Q: What does r²SCAN give for Gd4SiS3 [I4/mmm]?
A: The highest magnetic moment on any atom is 7.04 μB, the saturation magnetization is 0.00 T, the spin polarization ratio at the Fermi energy (absolute value) is 0.00 % and the energy gain of the FM state over the most stable alternative spin configuration is -25 meV per magnetic atom.

Q: What does r2SCAN+rVV10 give for FeTaSe3 [P21/m]?
A: The highest magnetic moment on any atom is 2.70 μB, the saturation magnetization is 0.00 T, the spin polarization ratio at the Fermi energy (absolute value) is 0.00 % and the energy gain of the FM state over the most stable alternative spin configuration is -140 meV per magnetic atom.

Task: estimate the r²SCAN result for Ca3Ir2O9 [R-3c].
Answer: highest magnetic moment on any atom 0.91 μB, saturation magnetization 0.00 T and energy gain of the FM state over the most stable alternative spin configuration -110 meV per magnetic atom

Q: What does r2SCAN+rVV10 give for Mg2ZrSn [P4/mmm] (remark: the magnetic order is undecided)?
A: The highest magnetic moment on any atom is 0.18 μB, the saturation magnetization is 0.00 T, the spin polarization ratio at the Fermi energy (absolute value) is 0.00 % and the energy gain of the FM state over the most stable alternative spin configuration is 0.0 meV per magnetic atom.

Q: What does r2SCAN+rVV10 give for TcAl3 [Immm] (remark: the magnetic order is undecided)?
A: The highest magnetic moment on any atom is 0.57 μB, the saturation magnetization is 0.00 T, the spin polarization ratio at the Fermi energy (absolute value) is 0.00 % and the energy gain of the FM state over the most stable alternative spin configuration is -3 meV per magnetic atom.

Q: What does r²SCAN give for trivanadium heptoxide [I4/mmm] (remark: the magnetic order is undecided)?
A: The highest magnetic moment on any atom is 0.82 μB, the saturation magnetization is 0.10 T, the spin polarization ratio at the Fermi energy (absolute value) is 89 % and the energy gain of the FM state over the most stable alternative spin configuration is 1 meV per magnetic atom.

Experimentally, Na5Cr3F14 (chiolite type) has a saturation moment per atom of 0.135 μB.
Q: What does r2SCAN+U give for chiolite-type Na5Cr3F14 (remark: the magnetic order is undecided)?
A: The highest magnetic moment on any atom is 2.40 μB, the saturation magnetization is 0.00 T and the energy gain of the FM state over the most stable alternative spin configuration is -1 meV per magnetic atom.

Task: estimate the r²SCAN result for NbV2O7 [Pa-3] (remark: the magnetic order is undecided).
Answer: highest magnetic moment on any atom 0.26 μB, saturation magnetization 0.06 T and energy gain of the FM state over the most stable alternative spin configuration 4 meV per magnetic atom

Task: estimate the r2SCAN+U result for MnRh2O4 [Fd-3m].
Answer: highest magnetic moment on any atom 4.04 μB, saturation magnetization 0.00 T and energy gain of the FM state over the most stable alternative spin configuration -10 meV per magnetic atom

Task: estimate the r2SCAN+U result for MgFeGe2O6 [C2/c].
Answer: highest magnetic moment on any atom 3.41 μB and energy gain of the FM state over the most stable alternative spin configuration -1 meV per magnetic atom

Q: What does r2SCAN+U give for PbMn4O8 [C2/m]?
A: The highest magnetic moment on any atom is 3.11 μB, the saturation magnetization is 1.09 T, the spin polarization ratio at the Fermi energy (absolute value) is 89 % and the energy gain of the FM state over the most stable alternative spin configuration is 12 meV per magnetic atom.

Task: estimate the r²SCAN result for TaNb2VTe8 [P-1] (remark: the magnetic order is undecided).
Answer: highest magnetic moment on any atom 2.13 μB, saturation magnetization 0.07 T, spin polarization ratio at the Fermi energy (absolute value) 9 % and energy gain of the FM state over the most stable alternative spin configuration 2 meV per magnetic atom

Task: estimate the r²SCAN result for Hf3MnIr2 [P-3m1].
Answer: highest magnetic moment on any atom 0.86 μB, saturation magnetization 0.00 T, spin polarization ratio at the Fermi energy (absolute value) 0.00 % and energy gain of the FM state over the most stable alternative spin configuration -9 meV per magnetic atom

Task: estimate the r²SCAN result for Gd2Cu2As3O [P4/nmm] (remark: the magnetic order is undecided).
Answer: highest magnetic moment on any atom 7.04 μB, saturation magnetization 0.00 T, spin polarization ratio at the Fermi energy (absolute value) 0.00 % and energy gain of the FM state over the most stable alternative spin configuration -4 meV per magnetic atom

Task: estimate the r²SCAN result for gadolinium tungstate [C2/c] (remark: the magnetic order is undecided).
Answer: highest magnetic moment on any atom 6.88 μB, saturation magnetization 0.69 T and energy gain of the FM state over the most stable alternative spin configuration 0.0 meV per magnetic atom

When Mn2Sb (P4/nmm) is measured, the ordered moment is 2.13 μB (Cu2Sb type, for Mn, site M(I)) and the saturation magnetisation is 0.29 T (293 K).
Q: What does r²SCAN give for tetragonal Mn2Sb [P4/nmm] (remark: the magnetic order is undecided)?
A: The highest magnetic moment on any atom is 4.25 μB, the saturation magnetization is 0.18 T, the spin polarization ratio at the Fermi energy (absolute value) is 49 % and the energy gain of the FM state over the most stable alternative spin configuration is -71 meV per magnetic atom.